Simulation summary

[r²SCAN+rVV10] HfO2 in the centrosymmetric orthorhombic Pbcn structure with gadolinium substituting for 6.25% of the cations and fluorine for 3.12% of the anions, fully relaxed Hf30Gd2O62F2 supercell, one special quasi-random structure: effective coordination number of Gd = 5.9, mean bond length of Gd = 2.261 Å, effective coordination number of Hf = 5.8, mean bond length of Hf = 2.081 Å, effective coordination number of O = 2.9, mean bond length of O = 2.084 Å